Calculated properties

According to r2SCAN, F_O-doped MgZnO$_2$ (Pmc21) at 6.25% site fraction, 2.6×10²¹ F/cm³ (ordered alloy, periodic array of neutral dopants, site beside 2 Mg and 2 Zn, at the undoped r2SCAN lattice, site symmetry m) (remark: not checked against measurements; another form is close in energy, and other methods may prefer it) has a Δa/a₀ on relaxing the cell of 0.540 %, an ε$_b$, dopant-induced strain along b with the cell relaxed of 0.704 %, a relative c-axis expansion expected on cell optimization of 0.807 %, a ratio of linear lattice strain to dopant concentration, ε/N of 2.58 Å³ and a calculated lattice-strain contribution to the doping-induced band gap change of -0.069 eV.